First-principles data

According to scalar-relativistic ωB97M-V, an isolated neutral Se–Mo atom pair (pair energy minus the sum of the isolated-atom energies, lowest state found) (remark: not checked against measurements) has an interaction potential at an internuclear distance of 0.7 Å of 671.2 eV, an interaction potential at an internuclear distance of 0.8 Å of 413.8 eV, an interaction potential at an internuclear distance of 0.9 Å of 264.3 eV, an interaction potential at an internuclear distance of 1 Å of 170.7 eV, an interaction potential at an internuclear distance of 1.1 Å of 110.5 eV and an interaction potential at an internuclear distance of 1.2 Å of 71.44 eV. At the r2SCAN+rVV10 level, the 14-cation-layer free-standing (11$\bar{2}$0) slab of hexagonal wurtzite ZnO (P63mc) (clean surface) (remark: not checked against measurements) shows a bond length averaged over cation layer 1 as counted from each of the two surfaces of 1.889 Å, a bond length averaged over cation layer 2 as counted from each of the two surfaces of 1.966 Å, a bond length averaged over cation layer 3 as counted from each of the two surfaces of 1.971 Å, a bond length averaged over cation layer 4 as counted from each of the two surfaces of 1.969 Å, a bond length averaged over cation layer 5 as counted from each of the two surfaces of 1.968 Å and a bond length averaged over cation layer 6 as counted from each of the two surfaces of 1.968 Å. According to r2SCAN + Boltzmann transport with a constant relaxation time, Be$_{12}$Pd (I4/mmm, No. 139) (structure optimized with r2SCAN) (remark: this method missed its lab check on Hall coefficients for a constant mean free path; a component's sign depends on the scattering that is assumed) has a low-field ordinary Hall constant at 295 K for a field applied along the a direction (positive if hole-like) of 7.15 ×10⁻¹⁰ m³/C, a low-field ordinary Hall coefficient R$_{H}$ at 295 K for B ∥ c of 2.63 ×10⁻¹⁰ m³/C and a 295 K ordinary Hall coeff. (low field, avg. over directions, − for electrons, + for holes) of 5.64 ×10⁻¹⁰ m³/C. At the HSE06 ΔSCF on r2SCAN geometries level, an In atom (with a share of the trapped electrons; neighbours O at 2.16, 2.16 and 2.28 Å; nearest metal Zn at 2.73 Å; 3.01 Å from the defect) at interstitial H (charge -1; as a hydroxyl; nearest metals In at 2.6 Å, Zn at 2.7 Å, In at 2.8 Å, Zn at 2.8 Å and Zn at 2.9 Å) in amorphous indium zinc oxide with an atomic In:Zn ratio of 1:2 (remark: not checked against measurements; a learned potential made the glass; metals trap two of the electrons, and in HSE06 such forms are almost never as stable as charge +1; includes a lasting rearrangement of the glass; without the cell's charged background, about 0.2 eV higher per unit of positive charge) shows a ΔBE(In 3d) relative to the In mean in the defect-free film of 0.27 eV.